Within rVV10, NbMoAl₆ [P4/mmm, tetragonal] is found to have a calculated bandgap energy of 0.00 eV.
MgSc2Ir [P4/mmm] (+0.5% biaxial strain in the (110) plane) was studied in r²SCAN, where its ε_zz (z normal to the (110) plane) equals -0.517 %.
Within MACE-MPA-0 (machine-learned potential), Ga4BAs3Sb2 [Cm] (remark: without LO-TO splitting) is found to have a highest phonon wavenumber at q = 0 (without LO–TO splitting) of 439 cm^-1.
Pd₆Se [R-3m, rhombohedral] (at the lattice parameters of Pd₆Te) was studied in rev-vdW-DF2, where its calculated bandgap energy equals 0.00 eV.
HfTaNb2Ni4Si8 [I4mm] (spins alternating (110) planes) was studied in HSE, where its calculated bandgap energy equals 0.00 eV.
CuCdHgGaTe₄ [I-4, tetragonal] was studied in PET-OMAD-S (machine-learned potential), where its lowest zone-center optical phonon frequency (negative if imaginary) equals 34.60 cm^-1.
Cd₃Be₂STe₄ [Cm, monoclinic] (sheared by +1.5% between the [010] and [100] axes) was studied in HISS, where its calculated lowest direct bandgap equals 2.335 eV.
Within GGA-PBEsol, In5AsSb4 [Cmmm] is found to have a mean atomic volume of 26.1 Å^3/atom.
Within r2SCAN-L, Ti₃MoAl₂ [P4/mmm, tetragonal] is found to have a formation energy of -0.36 eV/atom.
AgSnBi [P-43m, cubic] was studied in BLYP, where its calculated bandgap energy equals 0.00 eV.
Within GLLB-SC, scheelite-type ZrSiO₄ (pressure: 8 GPa) is found to have a calculated lowest direct bandgap of 7.686 eV.
Within BLYP, SrCuAsF [P4/nmm, tetragonal] is found to have a density of states N(E) averaged over approximately E_F ± 0.2 eV of 0.382 states/eV per atom.